Calculated properties

crystal	space group	system	theory	remark	result
TiGeVO$_{6}$	Pna2$_{1}$	-	r2SCAN+U	-	density 5.07 g/cc; energy relative to competing phases 28 meV atom⁻¹
BiSbSe3S	Cm	temperature: 600, bands: hse06, carriers: electrons, doping: 19	r2SCAN's bands fitted to HSE06's (with spin-orbit coupling)	-	energy gap E$_{g}$ of the band structure used, at the HSE06+SOC level 1.04 eV
Na$_{2}$NiTiO$_{4}$	C2/c	-	r2SCAN+U	without LO-TO splitting	highest Γ-point phonon frequency 651 1/cm
K$_{4}$Mg$_{2}$ZrTiSi$_{4}$	P-42m	-	HSE06	-	theoretical direct gap E$_{g}$^dir 1.10 eV
BiTe$_{2}$	P-3m1	-	r2SCAN+D4	-	largest plasma energy ħω_p along any direction 8.11 eV; ρλ product 9.8 10⁻¹⁶ Ω m²; ρ × λ (best axis) 8.3 10⁻¹⁶ Ω m²; highest ρλ among the transport axes 10.8 10⁻¹⁶ Ω m²
(100) LiSi$_{2}$As$_{3}$ surface	Cmc2$_{1}$	-	r2SCAN+rVV10	-	surface energy 0.68 J m⁻²
(010) CaNi$_{3}$O$_{5}$ surface	P2$_{1}$/m	-	r2SCAN	-	surface energy 1.50 J m⁻²
GaAlO3	R-3	temperature: 300	r2SCAN	-	κ$_{ph}$ ∥ c (300 K, BTE, r2SCAN) 17.59 W/m-K
Sc27Os9C34	Cm	-	r2SCAN+rVV10	-	density 6.72 g/cc; energy relative to competing phases 32 meV atom⁻¹; cohesive energy of the solid 7.02 eV/atom; DOS(E$_{F}$) 0.25 per eV per atom
CaTh3P4	Pm-3m	-	r2SCAN	-	plasma energy (minimum over polarisation directions) 4.17 eV; plasma frequency anisotropy ω$_{p}$,mid/ω$_{p}$,max along the principal axes 1; total solar absorptance of a smooth, flat surface 62 %; visible light transmission (VLT) at 200 nm film thickness 1 %; plasmonic quality factor −ε$_{1}$/ε$_{2}$ at 555 nm 0.00; R at 555 nm 30 %
(11-26) KIO$_{3}$ surface	R3c	-	r2SCAN	-	surface energy 0.33 J m⁻²
(210) Ca$_{3}$MgO surface	Pm-3m	-	r2SCAN	-	surface energy 0.73 J m⁻²
MgSnN$_{2}$	P-4m2	-	r2SCAN+rVV10	-	ΔH$_{f}$ -0.54 eV/atom
(20-3) Ta$_{2}$W$_{3}$Ge$_{2}$Si$_{8}$ surface	C2	-	r2SCAN+rVV10	-	surface energy 2.04 J m⁻²
LaMg$_{2}$VN$_{4}$	P3$_{1}$21	temperature: 300	Boltzmann equation in PET-MAD, on a structure that the potential relaxed and DFT didn't	-	off-diagonal fraction κ$_{OD}$/κ$_{L}$ at 300 K (phonon Boltzmann transport, MLFF) 21.61 %; four-phonon scattering rate normalized to the total rate for heat-carrying phonons at 300 K (BTE with MLP force constants) 7.6 %; κ-weighted median phonon MFP (MLIP, BTE, 300 K) 16.5 nm; lattice thermal conductivity κ$_{a}$ at 300 K (Boltzmann transport, ML potential) 2.26 W/m-K; lattice thermal conductivity along the b axis at 300 K from the Boltzmann transport equation with a machine-learning potential 2.26 W/m-K; lattice thermal conductivity along [001] at 300 K obtained by solving the BTE with MLIP force constants 2.47 W/m-K
Al$_{3}$B$_{8}$	Cmmm	-	r2SCAN	-	average volume per atom 8.9 Å^3/atom
Na2SnBi	P4/mmm	-	r2SCAN+rVV10	-	density 5.82 g/cc; energy relative to competing phases 59 meV atom⁻¹; cohesive energy of the solid 2.36 eV/atom; DOS(E$_{F}$) 0.40 per eV per atom
Hg$_{2}$Se$_{5}$	C2	-	r2SCAN+rVV10	-	magnetic moment per atom 0.00 μB per atom
Sc$_{2}$MoC$_{2}$N	P6$_{3}$/mmc	-	r2SCAN	-	average volume per atom 11.2 Å^3/atom
Ba$_{2}$SnSbO$_{6}$	I4/mmm	-	r2SCAN+rVV10	-	bulk modulus 151 GPa
NaCoGe$_{2}$O$_{6}$	P-31m	-	r2SCAN	-	average volume per atom 11.8 Å^3/atom
CuHgZnAlTe4	I-4	bands: hse06, direction: fastest, kelvin: 300, field: 100, length: 50	ensemble Monte Carlo (on r2SCAN's valleys corrected by HSE06)	-	maximum electron drift velocity 1.26 10⁷ cm/s; field E at which electron v$_{d}$ reaches 90% of v$_{max}$ 7.3 kV/cm; field E$_{p}$ at the maximum of the electron velocity-field characteristic 9.8 kV/cm; (v$_{peak}$ − v$_{d}$(2E_peak))/v$_{peak}$ for electrons 33 %; electron drift velocity v$_{d}$ at E = 100 kV/cm 0.50 10⁷ cm/s; average electron energy at 100 kV/cm 0.537 eV
wurtzite Ge$_{0.5}$Si$_{0.5}$	P6$_{3}$mc	-	HSE06	-	ΔH$_{f}$ 0.03 eV/atom
Rb$_{3}$Ag$_{2}$GaS$_{4}$	P2$_{1}$/c	-	HSE06	-	theoretical VBM–CBM gap 3.00 eV
Mg6B14O25NI	F23	no spin	r2SCAN+U	-	density 3.14 g/cc
YAsO$_{3}$	P2$_{1}$/c	-	r2SCAN+rVV10	-	G 32 GPa; Young's modulus 78 GPa
(001) EuDy$_{2}$Ta$_{2}$WN$_{6}$ surface	Cmcm	-	r2SCAN	-	surface energy 1.82 J m⁻²
Pd$_{5}$CuHg$_{3}$	C2/m	-	r2SCAN	-	energy relative to competing phases 12 meV atom⁻¹; DOS(E$_{F}$) 0.27 per eV per atom
BaZr$_{2}$Ti$_{4}$O$_{13}$	C2/m	-	r2SCANh	-	theoretical VBM–CBM gap 4.04 eV
WAlB	Cmcm	-	r2SCAN+rVV10	-	density 10.69 g/cc; energy relative to competing phases -19 meV atom⁻¹; cohesive energy of the solid 6.47 eV/atom; DOS(E$_{F}$) 0.19 per eV per atom
Ac$_{2}$Te$_{3}$S$_{2}$	Cmmm	-	r2SCAN	-	ΔH$_{f}$ -1.69 eV/atom
ordered GaSb$_{0.5}$P$_{0.5}$	I-42d	temperature: 300	Boltzmann equation in r2SCAN	-	average κ$_{L}$ at 300 K (BTE, r2SCAN) 27.84 W/m-K; 300 K lattice thermal conductivity (LTC) in the lowest-κ direction from r2SCAN Boltzmann transport calculations 25.95 W/m-K; κ$_{L}$,max/κ$_{L}$,min at 300 K (r2SCAN, BTE) 1.11; mean ratio of phonon line width to phonon frequency at 300 K (DFT-BTE, r2SCAN) 0.50 %; off-diagonal share of the lattice thermal conductivity at 300 K from r2SCAN Boltzmann transport 0.47 %